Computed values

When Ti2Si3Se [Cmcm] is calculated with DFT-r2SCAN, the enthalpy of formation is -0.6 eV atom⁻¹.

When MoHg7As6P6O [#1] is calculated with r²SCAN+rVV10, the enthalpy of formation is 0.1 eV atom⁻¹.

We ran DFT-r2SCAN on FeGaAlSe4 (iron gallium aluminum selenide) [#156] and found that its K0 is 27 GPa.

When the Mn-Co-Al compound Mn2CoAl [#216] is calculated with DFT-r2SCAN, the G is 93 GPa and the Young's modulus is 215 GPa.